Calculated properties

* 3C-silicon carbide, Fe atom occupying a C lattice site, charge q = 0, off-site relaxation of Fe, quasi-interstitial beside the vacant site: r2SCAN + T-matrix and Boltzmann transport (remark: this method missed its lab check; may not be converged in the phonon mesh) defect density threshold for 10% suppression of κ_ph at T = 300 K 2.4e+18 cm⁻³, defect density threshold for 50% suppression of κ_ph at T = 300 K 4.1e+19 cm⁻³